First-principles data

monoclinic HfO2, sulfur dopant on an oxygen site neighboring the oxygen vacancy, on O bonded to 3 Hf at 2.08 Å on average and O bonded to 3 Hf at 2.08 Å on average, magnetization 1 μB per cell at charge -1 and 0 μB per cell at charge -2
functional: HISS
remark: it has rearranged away from the named sites; one charge is never the lowest (negative U)
configuration-coordinate difference ΔQ between the q = -1 and q = -2 equilibrium geometries: 3.26 amu^½ Å
maximum ionic displacement between the -1 and -2 charge states: 0.13 Å